Computed values

When CrCoCl4 (space group Cmmm) (at 2 GPa) is calculated with PET-OMat-S (machine-learned potential), the volume per atom is 19 Å³/atom. We ran PBE+U on tetragonal Ba3Mn2O5F2 (space group I4/mmm, tetragonal) and found that its a-axis lattice constant is 3.984 angstrom and its c-axis length is 23.32 angstrom. When cubic La3Al (space group Pm-3m, cubic) (lattice fixed to that of La3In) is calculated with DFT-PBEsol, the bulk modulus K is 36 GPa. When CsCl-type MnRh is calculated with DFT-PBEsol, the bulk modulus K is 207 GPa.